Calculated properties

At the HSE06 on r²SCAN geometries level, a hydroxyl's O at interstitial H (charge +1) in amorphous indium gallium zinc oxide with an atomic ratio of In:Ga:Zn = 1:1:2 (remark: such values missed their lab check; a learned potential made the glass; some sites include a lasting rearrangement of the glass) shows a mean absolute ¹⁷O NQCC (C_Q) for the 6 sites with a first coordination shell of 1 In and 2 Zn of 5.41 MHz.

At the B3LYP-D4/C-PCM level, the third transition state in the aqueous cleavage of the Ge-Si bond of Ge(OSiH3)2(SiH3)-SiH3 (a cluster model of SiGe under its native oxide) by OH⁻ (3 further explicit waters, etchant at 1 mol/L, associative path; at this point: H transfer) shows a length of the Ge–Si bond to the leaving group of 4.077 Å and a magnitude of the imaginary vibrational frequency of 1092 cm^-1.

At the PBEsol ΔSCF on HSE06 geometries level, an N atom (bonded to 2 Si at 1.77 to 1.80 Å and 1 Ga at 1.99 Å; 2.7 Å from the defect's centre; 1.3 Å into the amorphous Si3N4 from the interface at the Ga face (0001) of GaN) at an N vacancy (charge +1; 1.5 Å into the amorphous Si3N4 from the interface at the Ga face (0001) of GaN) in a stack of Si₃N₄/GaN system (polar GaN orientations) (remark: atoms' shifts narrowly missed their lab check; one small model of the interface; a bond of the stack has broken; includes this model's interface dipole) shows a N 1s binding energy shift referenced to the average in the interior of defect-free GaN of 0.10 eV, a ΔE_init(N 1s) relative to the mean binding energy inside defect-free GaN of -0.19 eV and a contribution of final-state effects to the nitrogen 1s XPS peak shift from the mean position inside the GaN without the defect of 0.29 eV.

At the scalar-relativistic Hartree-Fock level, the isolated neutral Ca–Nb diatomic system (lowest-energy electronic solution found, head-on encounter, energy as ECM) (remark: not checked against measurements) shows a minimum approach distance at an energy of 1000 eV of 0.569 Å and a minimum approach distance at an energy of 3000 eV of 0.3888 Å.

According to r²SCAN+rVV10, a 2-atom Ir cluster on Cu(111) (lowest heaped or upright form) has a min. d(Ir–Ir), intracluster of 2.26 Å, a d_min(Cu_surf) of 2.35 Å, a total Bader charge of the cluster of -0.36 e, a total Hirshfeld spin moment of the cluster of 2.5 Bohr magnetons and an E_adh, frozen free-cluster reference (positive = bound) of 3.77 eV.

According to B2GP-PLYP-D3(BJ)//ωB97X-D3(BJ), the gas-phase dissociative electron attachment e⁻ + Ti(CH2SiMe3)Cl3 → TiCl3⁻ + CH2SiMe3 (remark: not checked against measurements) has a thermodynamic threshold energy at 0 K of 0.59 eV.

At the ωB97M-V/SMD//B3LYP-D4 with 12 explicit outer waters plus a DLPNO-CCSD(T) correction found without them level, the solution-phase equilibrium [GeCl₄(OH)(H₂O)]⁻ ⇄ [GeCl₄(OH)₂]²⁻ + H⁺ (solvent: water) (remark: the same calculation in ωB97M-V/SMD missed its lab check; the method's mean absolute error on like measurements is 1.9 log units; a species often fell apart among outer waters) shows an acid ionization constant (pK_a) at 25 °C of 4.7.

At the r²SCAN on HSE06 geometries level, the N vacancy paired with H in an interstitial position in β-silicon nitride (charge +1, spin 1/2, on the N site with 3 Si at a mean 1.73 Å, about Cs symmetry, nucleus: Si with 3 N at 1.71 to 1.73 Å, with the most spin) (remark: this charge is never the stable one; the isotropic part lacks core polarization) shows an isotropic ²⁹Si hyperfine parameter A_iso of -359 MHz and an anisotropic part b of the silicon-29 hyperfine interaction (where A∥ = a + 2b) of -26.5 MHz.

According to B2GP-PLYP-D3(BJ)//ωB97X-D3(BJ), the gas-phase dissociative electron attachment e⁻ + SiH(OMe)3 → Si(OMe)3 + H⁻ (remark: not checked against measurements) has a thermodynamic threshold energy at 0 K of 3.53 eV.

According to DFT-PBEsol, antipolar orthorhombic ZrO₂ (space group Pbca) in which lanthanum and gadolinium substitute for 6.25% and 6.25% of the cations, respectively, and 3.12% of the oxygen sites are left empty to compensate (stress-free, Zr₂₈La₂Gd₂O₆₂ SQS supercell, one configuration) (remark: not checked against measurements; 4f levels left out) has a calculated band-gap energy (counting any defect levels) of 3.77 eV.

At the r²SCAN with half a core hole level, an O atom (of a hydroxyl; neighbours Ga at 1.89 Å (which has 4 O), Zn at 2.01 Å (5 O); H at 0.971 Å; 0.97 Å from the defect) at interstitial H (charge +1; as a hydroxyl; nearest metals Zn at 2.2 Å, Ga at 2.4 Å, In at 2.7 Å, Ga at 2.8 Å and In at 2.9 Å) in glassy InGaZnO₄ (broadening width 1 eV, energies corrected to reproduce the experimental peak in ZnO) (remark: not checked against measurements; a learned potential made the glass) shows a cross section at the 1st of 3 maxima in the O K-edge NEXAFS spectrum of 1.19 Mb, a X-ray absorption cross-section σ at the 2nd of 3 O K-edge peaks of 1.25 Mb and a σ_abs at the 3rd of 3 O K-edge peaks of 0.58 Mb.

At the DFT-PBEsol level, anatase-type TiO₂ containing 1 oxygen vacancy and 1 Ti-site Be for every 12 formula units (minimum-energy configuration among those tried, stress σ = 0, SG Cm, ideal anatase axes a ≤ b) (remark: the same calculation in r2SCAN+rVV10 missed its lab check) shows a soft-mode frequency (E ∥ a) of 79 cm^-1, a wavenumber of the soft transverse optical phonon polarised along b of 287 cm^-1, a frequency of the soft mode polarized along c of 336 cm^-1, a fractional soft-mode contribution to ε_ion along a of 0.32, a fraction of the b-axis ionic permittivity due to the soft mode of 0.14 and a soft-mode fraction of the ionic dielectric tensor component ε_ion,cc of 0.29.

According to transition-state theory on optB88-vdW//r²SCAN+rVV10, tricarbonyl(trimethylenemethane)ruthenium adsorbed on a full inhibitor layer of acetic acid (bound by AcOH + OH* → C2H3O2* + H2O; 5.7 per nm²) on wurtzite-type CoO(0001) surface with a bridging OH coverage of 5.7 nm⁻² (model of the native oxide of Co) (supercell area of 1.40 nm²) (remark: not checked against measurements; this method nearly closes the oxide's gap; with estimated vibrations) has a log10[k_des,mol (s⁻¹)] at 150 °C of 12.2.

At the optB88-vdW//rev-vdW-DF2 level, PF₂O/Pt(111) (remark: the same calculation in rev-vdW-DF2 missed its lab check) shows a formation energy with H₂O(g), PH₃(g), HF(g) and H₂(g) as reference species of -2.75 eV.

According to ωB97M-V//ωB97X-D3(BJ), the gas-phase reaction e + SiCl₂(NiPr₂) → SiCl(NiPr₂) + Cl⁺ + 2e (remark: not checked against measurements) has a thermodynamic threshold energy at 0 K of 15.61 eV.

According to ωB97X-D3(BJ), gaseous CFBr2I (name: dibromofluoroiodomethane) has a charge on the C atom from Hirshfeld population analysis (HPA) of 0.03 e, a charge on the F atom from Hirshfeld population analysis (HPA) of -0.07 e, a Hirshfeld net atomic charge on each bromine of 0.00 e and a charge on the I atom from Hirshfeld population analysis (HPA) of 0.04 e.